Computed values

r²SCAN predicts that rhombohedral BeMg3S4 [R-3m] (remark: doubtful) has a harmonic mean of the directional hole effective masses of 0.668 m₀. PBEsol+DMFT predicts that trigonal As2CrHf [P-3m1] (+2% biaxial strain in the (0001) plane, other dimensions held) has a largest paramagnetic-state d-shell local moment at long times of 3.430 μ_B and a highest instantaneous on-site magnetic moment of the d electrons of 3.658 μ_B. r2SCAN+SOC gives rhombohedral Al4As3GaN2 [R3m] (+0.75% biaxial strain in the (0001) plane) a theoretical band-gap energy of 0.00 eV. LDA gives orthorhombic Ag4CaP2 [Cmmm] (remark: doubtful: it includes the strain energy of another functional's geometry) a ΔHf of -0.33 eV atom⁻¹.